Computed values

formula  symmetry  theory  volume-normalised absorption cross-section of a small spherical particle in water over 400–700 nm [μm²/μm³]  volume-normalised absorption cross-section of a small spherical particle in water over 700–1350 nm [μm²/μm³]
tetragonal Sc$_2$BiO  P4/nmm  r2SCAN meta-GGA  13  8.4
cubic HfRhCuSn  F-43m  r2SCAN meta-GGA  11  2.3
NiAu2Zn  P4mm  r2SCAN meta-GGA  23  4.5
ZrTiAuN  Cmcm  r2SCAN meta-GGA  16  4.8
hexagonal Hf$_6$NiAs$_2$  P-62m  r2SCAN meta-GGA  14  4.3
rhombohedral Sc$_2$Pd$_6$Al  R-3m  r2SCAN meta-GGA  13  5.4
tetragonal YScInAl  P4mm  r2SCAN meta-GGA  14  3.9
RhZnSn4  I4/mcm  r2SCAN meta-GGA  9.6  3.1
monoclinic Sr$_5$Cu$_2$Zn$_5$  C2/m  r2SCAN meta-GGA  37  4.9
orthorhombic YRhAl$_4$  Cmcm  r2SCAN meta-GGA  14  4.5
Y2CoGa8  P4/mmm  r2SCAN meta-GGA  11  3.8
tetragonal Pt$_2$CuAl  P4/mmm  r2SCAN meta-GGA  15  3.4
tetragonal Pd$_5$ZnAs  P4/mmm  r2SCAN meta-GGA  16  4.0
tetragonal ZrNbCu$_2$Si$_4$  P4mm  r2SCAN meta-GGA  11  3.5
tetragonal Rh$_3$CuZn$_4$  I4/mmm  r2SCAN meta-GGA  20  5.4
orthorhombic TiNbB$_4$  Immm  r2SCAN meta-GGA  17  5.3